Simulation summary

1. orthorhombic Fr<sub>2</sub>Rb<sub>6</sub>Te<sub>3</sub>Se (Fmm2): DFT (r2SCAN) mean electron effective mass 0.31 m_e
2. rhombohedral NaSbS<sub>2</sub> (R3m): TASK mean electron effective mass 0.31 m_e
3. monoclinic CsRbIn<sub>2</sub>O<sub>2</sub> (cesium rubidium indium oxide) (Cm): hybrid DFT (HSE06) mean electron effective mass 0.46 m_e
4. tetragonal BaSrCu<sub>2</sub>S<sub>2</sub>F<sub>2</sub> (P4mm): DFT-PBEsol mean electron effective mass 0.52 m_e